Simulation summary

| compound | case | method | remark | QCC C_Q for In-115 [MHz] |
|---|---|---|---|---|
| amorphous In-Zn oxide (In:Zn = 5:1) | In atom (bonded to 6 O at 2.06 to 2.63 Å), defect-free, quenched sample 3 | r²SCAN with semicore states | such values missed their lab check, which had only other elements; a learned potential made the glass | 258 |